Formula & Space group & Theory & Result & experiment \\
\hline
ScMo6S8 & P-1 & r2SCAN & D$_{calc}$ 5.04 g/cm^3; formation energy with respect to competing phases -16 meV atom⁻¹; cohesive energy 5.11 eV/atom; DOS at E$_{F}$ 0.22 per eV per atom & - \\
LaPt$_{4}$In & #216 & r²SCAN+rVV10 & average volume per atom 18.8 Å^3/atom & - \\
Al–0.155 at.% Y alloy (120 nm grain size, Σ5(310) GBs) & - & PBE saddle and defect formation energies & Q$_{GB}$ (host metal, covered boundary) 1.05 eV & - \\
Ti on H-terminated 2-atomic-layer Si on GaP(110) & - & PBEsol & log₁₀(midgap DOS) 13.84 per eV and cm²; interfacial work of separation 2.68 J/m2 & - \\
CaY$_{2}$S$_{4}$ & #227 & r2SCAN & net spin moment 0.00 μB per atom & - \\
Ba$_{3}$Mg$_{6}$Bi$_{5}$Sb & #156 & a search for surface states (r²SCAN) & theoretical part of the energy gap E$_{g}$ taken up by surface states 0.00 eV; theoretical intrusion of filled surface bands into the bulk gap 0.00 eV; theoretical extent of unoccupied surface states into the band gap 0.00 eV & - \\
(102) SrPdO$_{2}$ surface & #123 & r2SCAN & work function Φ 4.64 eV & - \\
(012) Mg$_{2}$Au surface & #62 & r2SCAN & surface energy 1.00 J/m2 & - \\
barium aluminate & #182 & r2SCAN & E$_{form}$ -3.32 eV/atom & BaAl2O4 (P63): formation enthalpy -2326 kJ/mol, or -3.444 eV/atom \\
La$_{5}$Ni$_{2}$Ir$_{3}$ & #71 & PBEsol & theoretical band gap 0.00 eV & - \\
GaN: GaN with 1 C, 1 Ga and 1 O added, and 2 N removed, in charge state +1, structure 98e9eb & - & PBEsol & relative energy (starting structure = 0) -0.01 eV & - \\
Si_(1−x)Ge_x (x = 40%) doped with 10^20 cm⁻³ B and grown at 750 °C & - & HSE (25% exact exchange in Si, 33% in Ge) defect energies with mass action & log10 p (cm^-3) 19.99; chemical-potential supersaturation 0.683 eV & - \\